Computed values

## In2AuCuSe4 (space group No. 121)
r²SCAN+rVV10 results
field gradient Vzz (Cu): -1.27 ×10²¹ V/m²
field gradient's asymmetry (Cu): 0.00
quadrupole coupling size (Cu): 6.78 MHz
highest NQR line (Cu): 3.39 MHz
field gradient Vzz (In): 1.20 ×10²¹ V/m²
field gradient's asymmetry (In): 0.00